Calculated properties

| compound | symmetry | functional | volume [Å³/atom] |
|---|---|---|---|
| cubic NaAg3ZrTe4 | #215 | r2SCAN+rVV10 | 31.9 |
| orthorhombic Ti6ZnGe3 | #63 | DFT-r2SCAN | 16.1 |